Simulation summary

With r2SCAN, we obtain for an O vacancy holding one H (charge -1; with two electrons trapped on metals) in amorphous InZnO_x (In/Zn = 1/1) (remark: not checked against measurements; a learned potential made the glass; with the core hole its sign may differ; most sites may ionize in a larger cell; some sites aren't minima in HSE06; most sites are probably less stable than at charge +1) an initial-state O 1s ΔBE scatter (1σ) among 18 sites, each averaged over O within 4 Å of the defect, relative to the same atoms without the defect of 0.08 eV.
Calculations on interstitial H (charge -1) in a-InGaZnO4 (cooling rate 270 K/ps) with r2SCAN (remark: not checked against measurements; a learned potential made the glass; with the core hole its sign may differ; some sites aren't minima in HSE06; some sites include a lasting rearrangement of the glass; most sites probably have a lower form) yield an initial-state O 1s ΔBE scatter (1σ) among 32 sites, each averaged over O within 4 Å of the defect, relative to the same atoms without the defect of 0.09 eV.